DFT results

With PBEsol, we obtain for cubic ordered Zn0.5Cd0.5Mn2S4 [F-43m, no. 216] (remark: doubtful: it includes the strain energy of another functional's geometry) a formation energy referenced to the Fd-3m phases of ZnMn2S4 and CdMn2S4 of -10.90 meV per atom.